| crystal | symmetry | system | theory | remark | activation energy for interstitial diffusion at equilibrium under Ti-rich conditions, referenced to the most stable site [eV] | activation energy for interstitial diffusion at equilibrium under Si-rich conditions, referenced to the most stable site [eV] |
|---|---|---|---|---|---|---|
| Ti5Si3 | P63/mcm | dissolved Cu, rich limits set by the pure elements or spontaneous vacancies, ignoring other compounds | optB86b-vdW on r²SCAN geometries | not checked against measurements | 1.34 | 0.96 |